Si (Fd-3m), chlorine interstitial at the extrinsic Frank partial, Burgers vector 1/3⟨111⟩, line along ⟨110⟩, fault plane (111), core structure: 5/7 ring, with every atom fourfold, one defect per 15.4 Å of line; r²SCAN; nearest-neighbor distance of Cl at the dislocation core, charge state +1: 2.18 Å; Löwdin charge on Cl at the dislocation core in charge state +1: -0.07 e; core-centre distance of the minimum-energy site, charge +1: 2.6 Å; Voronoi excess volume, before segregation, of its most favourable core site at charge +1: 3.8 %